DFT results

HfO2/SiO2 on Si(001) (model 2), O atom (bonded to 2 Si at 1.68 to 1.70 Å and 1 Hf at 2.38 Å; 1.6 Å into the amorphous SiO2 from the SiO2/HfO2 interface nearest the channel's lower face) in a stack by HSE06 (remark: one small model of the interface) => intrinsic-atomic-orbital (IAO) charge of O (ground state) -0.89 e
SiO2 on Si(001), O atom (bonded to 2 Si at 1.63 to 1.65 Å with an angle of 136°; 2.8 Å from the defect's centre; 1.9 Å into the amorphous SiO2 from the interface) at a Si dangling bond (backed by three O) with added SH (charge 0; 3.3 Å into the amorphous SiO2 from the interface) in a stack by HSE06 (remark: one small model of the interface) => intrinsic-atomic-orbital (IAO) charge of O (ground state) -0.91 e